DFT results

We ran PET-OMAD-S (machine-learned potential) on neutral N in an interstitial position in MoIr$_{6}$Rh (No. 187) (pure-element reservoirs, 24-atom supercell) and found that its formation enthalpy is 2.6 eV. We ran PET-OMat-S (machine-learned potential) on NaScP$_{2}$S$_{6}$ (No. 43) and found that its bulk elastic modulus is 15 GPa. When a neutral Ag antisite on the Se site (next to 1 Ag and 3 Mo) in Mo$_{6}$AgSe$_{8}$ (No. 148) (pure-element reservoirs, 30-atom supercell) is calculated with PET-MAD-S 1.6 (machine-learned potential), the formation enthalpy is 2.1 eV. We ran PBEsol on Sc$_{2}$Pt$_{3}$Al (No. 166) and found that its mean density of states in a window of roughly ±0.4 eV centred on E$_{F}$ is 0.574 states/eV per atom.